Simulation summary

We ran DFT (PBEsol) on the (100) face of D022 niobium trialuminide (3.8 Å slab) and found that its density of electronic states g(E) within roughly 0.2 eV on either side of the Fermi level is 0.980 states/eV per atom.

We ran DFT (r2SCAN) on a neutral O vacancy (site 1 of 3) in Ta2O5 [Pbam] (28-atom cell) and found that its mean outward displacement of first-shell atoms from the defect site is -0.011 angstrom and its largest displacement of a host atom is 0.218 angstrom.

When the (100) face of CoFeSi2Sr [I-4m2, tetragonal] (7.9 Å slab) is calculated with hybrid DFT (HSE06), the calculated band-gap energy is 0.00 eV.

We ran DFT (r2SCAN) on Ba2VS4 [P21/m] and found that its net magnetization is 0.14 μ_B/atom.

When F3FrMn [Pm-3m, cubic] is calculated with RS-DDH, the calculated largest spacing between adjacent energy levels near the Fermi level is 7.365 eV, the calculated ε(lowest unoccupied) − ε(highest occupied) is 7.365 eV and the largest local magnetic moment (spin contribution) is 4.533 μB.

When the (101) face of BaCaPb [P4/nmm, tetragonal] (8.9 Å slab) is calculated with N12-SX, the CBM depth below vacuum is 3.30 eV.

When the (010) face of Al2NP [Cm, monoclinic] (5.2 Å slab) is calculated with hybrid DFT (HSE06), the average nearest-neighbor distance is 1.958 angstrom, the film thickness measured between the outermost atomic centers is 4.205 angstrom and the minimum interatomic distance is 1.792 angstrom.

We ran DFT (PBEsol) on the (110) surface of CaIrO3 [Cmcm] (12.1 Å film) and found that its surface energy is 1.63 J/m².

We ran optB88-vdW on a (001) film of BaIr4In6 (about 10 Å thick (on the ordered crystal's own axes), with Al for the outermost In) and found that its calculated band-gap energy is 0.00 eV.

When In3AlN2P2 [Pm] is calculated with DFT (r2SCAN), the unit cell dimension a is 6.193 angstrom, the lattice constant b is 3.716 angstrom, the length of lattice vector c is 7.264 angstrom, the ρ_calc is 4.618 g/cm³, the average nearest-neighbor distance is 2.151 angstrom and the avg. distance from P to its 4 NNs is 2.503 angstrom.

We ran hybrid DFT (HSE06) on a neutral lead vacancy (V_Pb) (site 2 of 4) in Pb8SSe7 [Pmmm, orthorhombic] (32-atom host supercell) and found that its calculated largest spacing between adjacent energy levels near the Fermi level is 0.823 eV and its calculated ε(lowest unoccupied) − ε(highest occupied) is 0.000 eV.

When the (100) face of C3Nb2Ta [P4/nmm, tetragonal] (6.3 Å slab) is calculated with HISS+SOC, the calculated band-gap energy is 0.00 eV.

We ran MACE-MPA-0 (machine-learned potential) on the (11-20) face of CoNiPt2 [R-3m, rhombohedral] (12.0 Å slab) and found that its surface energy is 2.08 J/m².

We ran r²SCAN+D3(BJ)-ATM+SOC on chlorine incorporated on the tellurium sublattice (Cl_Te) (site 2 of 4) in Cd3Hg3S2Te4 [Pm, monoclinic] (1 of 8 replaced) and found that its calculated ε(lowest unoccupied) − ε(highest occupied) is 0.000 eV.

When a neutral boron interstitial (B_i) in In4Y3 [R-3, rhombohedral] (28-site supercell, μ_Y at the Y-rich limit) is calculated with DFT (PBEsol), the E_form is 1.33 eV.

When the (100) face of AlCaPt2Si [P4/nmm, tetragonal] (12.4 Å slab) is calculated with r²SCAN+SOC, the density of electronic states g(E) within roughly 0.2 eV on either side of the Fermi level is 0.456 states/eV per atom.